Computed values

r2SCAN+rVV10 gives SbSe2(11-5) (C2/m) an E_surf of 0.4 J/m2.

G0W0@r2SCAN (with r2SCAN's spin-orbit coupling added) predicts that GaAlSb2 (gallium aluminum antimonide) (P-4m2) has a calculated direct QP gap (G₀W₀+SOC) of 1.16 eV and a lowest direct bandgap relative to the fundamental bandgap (one-shot GW with spin-orbit interaction) of 0.15 eV.

r2SCAN gives the (11-1) face of ScNb2O6 (scandium niobium oxide) (P21/c) an E_surf of 0.7 J/m2.

r2SCAN predicts that Nb3Ni intermetallic (Pm-3n) has a formation energy of -0.1 eV per atom.

phonons alone in r2SCAN, at 300 K predicts that InSnTe2 (indium tin telluride) (R-3m) has an electron MFP at 300 K from r²SCAN of 3.5 nm.

r2SCAN predicts that Ti2Ge3Si (Pmma) has a G of 88 GPa and a tensile modulus of 211 GPa.

r2SCAN gives KPtPb4 (Immm) a magnetic moment per atom of 0.0 μ_B/atom.

Boltzmann equation in r2SCAN, with Ir's mass set to 58.9 predicts that Bi6IrO12 (bismuth iridium oxide) (R-3) (temperature: 300, mass of: Ir, mass: 58.9) (remark: without scattering by spins) has a b-direction κ_ph at 300 K from the Peierls–Boltzmann equation at the r²SCAN level, with one element assigned a different atomic mass of 1.71 W/mK and a κ_ph ∥ c (300 K, phonon BTE, DFT-r2SCAN, modified mass for one element) of 2.36 W/mK.

r2SCAN gives antiperovskite SnCo3C a formation energy of 0.1 eV per atom.

r2SCAN predicts that the (110) face of Ta3Al2C (tantalum aluminum carbide) (P4132) has a work function φ of 4.2 eV.

isotropic Eliashberg theory in PBEsol predicts that Ti2GeN (P63/mmc) has an isotropic Migdal–Eliashberg critical temperature of 0.4 K.

Boltzmann equation in r2SCAN, with Mg's mass set to 60 gives Mg3Se2S (Cc) (temperature: 300, mass of: Mg, mass: 60.0) a Γ_4ph/Γ_total of heat-carrying phonons at 300 K (r2SCAN, BTE, mass of one element changed) of 10.4 %, a κ-weighted median phonon MFP at 300 K with mass substitution on one element (Boltzmann transport, r2SCAN meta-GGA) of 104.2 nm, a BTE-calculated LTC along the a axis at 300 K using r2SCAN with one element assigned a different mass of 11.72 W/mK, a b-direction κ_ph at 300 K from the Peierls–Boltzmann equation at the r²SCAN level, with one element assigned a different atomic mass of 10.32 W/mK and a κ_ph ∥ c (300 K, phonon BTE, DFT-r2SCAN, modified mass for one element) of 11.57 W/mK.